DFT results

germanium (Ge), interstitial iron, at the measured lattice, charge +1, spin 3/2, about C3v symmetry, nucleus: Ge with 4 Ge at 2.43 to 2.44 Å, 4.99 Å from the atom with the most spin / PBEsol on HSE06 geometries (remark: the isotropic part lacks core polarization) / isotropic component of the germanium-73 hyperfine tensor: -0.89 MHz / b(⁷³Ge) (hyperfine tensor with A∥ = a + 2b): -0.68 MHz